Formula & Symmetry & System & Theory & Remark & Result \\
\hline
formation of [IrH(SiHCl2)(acac)(CO)2] by gas-phase oxidative addition of SiH2Cl2 to [Ir(acac)(CO)2] & - & acac: acetylacetonate & transition-state theory with Eckart tunneling on ωB97M-V//ωB97X-D3(BJ) & this method missed its lab check on rates; may be far slower at low pressure & log10 of the rate constant in cm³ molecule⁻¹ s⁻¹ (100 °C, high-pressure limit) -22.1; log10 of the rate constant in cm³ molecule⁻¹ s⁻¹ (200 °C, high-pressure limit) -20.6; log10 of the rate constant in cm³ molecule⁻¹ s⁻¹ (300 °C, high-pressure limit) -19.7; log10 of the rate constant in cm³ molecule⁻¹ s⁻¹ (400 °C, high-pressure limit) -19.0 \\
amorphous SiOCN network in which 11% of the atoms are hydrogen (simulation cell Si40O40N18C10H14) & - & reaction Si-N + HCl → Si-Cl + H-N of one molecule with one Si-N bond, for one 1.75 Å bond chosen to give a low-energy product, with 2 O plus 2 N around the Si under attack and 3 Si around the leaving N, at 125° and 126° to the bond & transition-state theory on r2SCAN+rVV10 & not checked against measurements; the glass is a bond-switching model; may be several orders of magnitude too high; the highest of 2 saddles; rough, as the saddle's unstable mode wasn't resolved; no tunnelling or back reaction & log10 of the rate constant in s⁻¹ (once the molecule is beside the bond, 25 °C) -5.3; log10 of the rate per bond in s⁻¹ (in equilibrium with the gas at 1 bar, 25 °C) -5.3 \\
rock-salt magnesium monoxide & - & point defect Hf_Mg & HSE06 hybrid DFT & - & emission width at 300 K (hole capture at charge +1) 0.79 eV \\
the reaction IrO3* → IrO2* + O* on Ir(111) & - & - & harmonic transition-state theory on rev-vdW-DF2 & this method missed its lab check on barriers & log10 of the forward rate constant in s⁻¹ (200 °C) 9.6; log10 of the forward rate constant in s⁻¹ (300 °C) 10.1; log10 of the forward rate constant in s⁻¹ (400 °C) 10.5; log10 of the backward rate constant in s⁻¹ (300 °C, per site at unit coverages) 2.6 \\
free pair of neutral rubidium and lanthanum atoms & - & lowest-energy state found, classical scattering from the repulsive branch, as a function of c.m. collision energy & scalar-relativistic MP2 & not checked against measurements & momentum-transfer cross section (at 100 eV) 5.98 Å²; momentum-transfer cross section (at 300 eV) 3.59 Å²; momentum-transfer cross section (at 1000 eV) 1.89 Å²; momentum-transfer cross section (at 3000 eV) 1.00 Å² \\
elementary step CH3CCH3* → CH3CCH2* + H* at the Ni/Si-terminated (111) surface of NiSi & - & - & harmonic transition-state theory on RPBE//rev-vdW-DF2 & - & log10 of the forward rate constant in s⁻¹ (200 °C) 6.4; log10 of the forward rate constant in s⁻¹ (300 °C) 7.7; log10 of the forward rate constant in s⁻¹ (400 °C) 8.6; log10 of the backward rate constant in s⁻¹ (300 °C, per site at unit coverages) -1.1 \\
free pair of neutral tellurium and lutetium atoms & - & lowest electronic state found, relative to the separated-atom limit & scalar-relativistic ωB97M-V & not checked against measurements & interaction energy (1.5 Å apart) 37.58 eV; interaction energy (1.6 Å apart) 25.11 eV; interaction energy (1.8 Å apart) 9.820 eV; interaction energy (2 Å apart) 2.102 eV; interaction energy (2.2 Å apart) -1.659 eV; interaction energy (2.4 Å apart) -3.246 eV \\
gas-phase reaction AsI3 → AsI2 + I & - & - & a collision-limit estimate on CCSD(T)//PBE0-D3(BJ) & not checked against measurements & log10 of an upper bound on the high-pressure rate constant in s⁻¹ (200 °C) -2.5; log10 of an upper bound on the high-pressure rate constant in s⁻¹ (300 °C) 0.9; log10 of an upper bound on the high-pressure rate constant in s⁻¹ (400 °C) 3.3 \\
gaseous Ir(PF3)2 & - & name: bis(trifluorophosphine)iridium & B2GP-PLYP-D3(BJ)//ωB97X-D3(BJ) & not checked against measurements; spin-contaminated & vertical ionization energy 8.35 eV \\
Hf0.5Zr0.5O2:Y,Ge (P21/c monoclinic), Y on 12.5% and Ge on 6.25% of cation sites, compensating vacancies on 3.12% of O sites & - & relaxed lattice parameters and positions (zero stress), one Hf13Zr13Y4Ge2O62 SQS, no configurational averaging & r2SCAN+rVV10 & not checked against measurements & computed band gap (counting any defect levels) 4.07 eV \\
beta-trisilicon tetranitride & - & point defect Ta_i, charge +3, spin 1, about S6 symmetry, nucleus: N with 3 Si at 1.72 to 1.75 Å, 3.25 Å from the atom with the most spin, mean of 6 alike & HSE06 hybrid DFT & - & net p spin on the atom (in its PAW sphere) 0.007 electrons \\
wurtzite ZnO containing 50 at.% magnesium relative to total cations & - & (0001) thin film under -2% biaxial strain, one quasirandom Zn24Mg24O48 supercell & r2SCAN meta-GGA & not checked against measurements & lattice constant a 3.189 Å; lattice constant c 5.257 Å \\
amorphous 4:2:3 indium-gallium-zinc oxide & - & O atom (neighbours In at 2.05 Å (which has 5 O), In at 2.06 Å (5 O), In at 2.14 Å (5 O); 2.54 Å from the defect) at an O vacancy holding one H (charge -1; as H on metal; the missing O was bonded to 3 In and 1 Zn; nearest metals In at 1.9 Å, In at 2.2 Å, In at 2.2 Å, In at 2.4 Å and Zn at 2.9 Å) & r2SCAN meta-GGA & not checked against measurements; a learned potential made the glass; it may ionize in a larger cell; metals trap two of the electrons, and in HSE06 such forms are almost never as stable as charge +1; without the cell's charged background, about 0.2 eV higher per unit of positive charge; with the core hole its sign may differ & initial-state O 1s binding-energy shift (relative to its element's mean in the defect-free film) -1.42 eV; initial-state O 1s binding-energy shift (relative to the same atom without the defect) -1.18 eV \\
tetragonal Ta4N3 & I4/mmm, tetragonal & point defect Ni_N, ordered alloy, most stable of the symmetry-inequivalent sites & PBEsol on r2SCAN geometries & not checked against measurements & solution energy (against bulk Ni and N2) 4.95 eV \\
step [SiH(OH)(BH3)(SiH3)]⁻ + H2O2 → [Si(OH)2(BH3)(SiH3)]⁻ + H2O in aqueous medium & - & 1 M undissociated species in pure water, implicit solvent only & r2SCAN-D4/SMD//B3LYP-D4 & checked against only a few measurements & Gibbs energy of reaction at 25 °C -427.9 kJ/mol \\
O vacancy in a stack of monoclinic HfO2(010) sandwiched between W(110) electrodes, with an excess of 5.6 O per nm² & - & interface #1, 1.8 Å from the electrode's outermost atomic layer, first shell of 2 Hf and 2 W, 9.4×10¹³/cm² & HSE06 hybrid DFT & one site in one model & number of Bader electrons that the electrode gains from the defect 1.17 \\
amorphous SiO2 sandwiched between TiN(001) electrodes with 1.7 additional O atoms/nm² & - & added O atom (bonded to 1 Si at 1.71 Å and 1 Ti at 1.78 Å with an angle of 110°; 2.0 Å into the amorphous SiO2 from the electrode's outer plane) at interstitial O (2.0 Å into the amorphous SiO2 from the electrode's outer plane) in a stack & r2SCAN ΔSCF & atoms' shifts narrowly missed their lab check; one small model of the interface; the oxide's binding energies are probably too high & core-level O 1s binding energy (from the Fermi level, calibrated to one measured line) 529.90 eV \\
a 4-atom Pt cluster on Si(111), with one CH3 on each top Si atom & - & lowest form found, unreacted with the surface & GGA-PBEsol & the same calculation in r2SCAN+rVV10 missed its lab check; rests on an intact structure that is metastable against reacting with the surface & energy per atom relative to the bulk metal 2.77 eV; energy to split into adsorbed clusters of 2 and 2 atoms 3.97 eV \\
AlN(10-10) surface with each top-layer Al capped by one NH2 and each top-layer N by one H & - & band of the bend of NH bonded to three Al (the 2nd highest in wavenumber of 3 such; one mode per cell) at the reacting site after the step N-H* + HfCl4 → N-HfCl3* + HCl, 0.9 nm² surface cell & GGA-PBEsol & not checked against measurements; the product may have lower forms & infrared intensity (per cell, field normal to the surface) 5.4 km/mol \\
reaction Ti(N(CH3)2)Cl* → Ti(N(CH3)2)* + Cl* on N/Ti-terminated TiN(100) & - & - & optB88-vdW//rev-vdW-DF2 & the same calculation in rev-vdW-DF2 missed its lab check & activation barrier from the adsorbed reactant 1.58 eV \\
gas-phase negative ion formation via e⁻ + BF2(NH3) → BF(NH3) + F⁻ & - & - & B2GP-PLYP-D3(BJ)//ωB97X-D3(BJ) & not checked against measurements; a ligand is only loosely held, with no true bond & thermochemical threshold energy at 0 K 2.25 eV \\
reaction Ru(C6H6)(chd)* → Ru(cyclo[CH2CHCHCHCHCH])(C6H6)* + H* on Ru(0001) precovered with 5.0 O per nm² & - & 1.59 nm² cell, chd: 1,3-cyclohexadiene & harmonic transition-state theory on RPBE//rev-vdW-DF2 & may be too fast, as any rise to the separated fragments isn't counted; the reactant is unbound in this method, so this means little & log10 of the forward rate constant in s⁻¹ (200 °C) 2.4; log10 of the forward rate constant in s⁻¹ (300 °C) 4.2; log10 of the forward rate constant in s⁻¹ (400 °C) 5.5 \\
free pair of neutral chromium and tungsten atoms & - & lowest electronic state found, relative to the separated-atom limit & scalar-relativistic MP2 & not checked against measurements; lacks spin-orbit coupling, which matters here; less sure, as one determinant describes the pair poorly; far from CCSD(T), as second order isn't enough & interaction energy (1.2 Å apart) 32.56 eV; interaction energy (1.3 Å apart) 13.32 eV; interaction energy (1.6 Å apart) -11.01 eV \\
Ga-As bond breaking by H2SO4(aq) in GaAs modeled as a Ga(OH)2(H2O)-AsH2 cluster & - & microsolvated by 3 additional waters, etchant at 1 mol L⁻¹ with its components already associated, alternative to the lowest-energy path found, new group first adds to the metal & ωB97M-V/SMD//B3LYP-D4 & this method missed its lab check; the vibrations don't confirm a saddle; the metal has fewer neighbors than in many solids, so may react far more easily than its film; the metal may hold too few waters; ωB97M-V's barriers on metals are below measured ones & Gibbs energy barrier at 25 °C (largest rise from the reactants or any minimum reached first) 74.2 kJ/mol \\